First-principles data

gas-phase reaction In(dmap) → In + dmap, dmap: 1-dimethylamino-2-propoxo by PBE0-D3(BJ) → initial-state In-O bond length for the ligand that is lost 2.074 Å, initial-state In-N bond length for the ligand that is lost 2.583 Å, Wiberg-Mayer bond order to the leaving group (total) 0.99, sum of Bader atomic charges over the leaving ligand in the reactant -0.67 e, De (frozen fragment geometries) 405 kJ/mol
the gas-phase reaction InH2(OEt) → InH2 + OEt by PBE0-D3(BJ) → initial-state In-O bond length for the ligand that is lost 1.989 Å, Wiberg-Mayer bond order to the leaving group (total) 0.80, relaxed bond force constant k_relaxed for the bond that dissociates 287 N/m, sum of Bader atomic charges over the leaving ligand in the reactant -0.66 e, De (frozen fragment geometries) 339 kJ/mol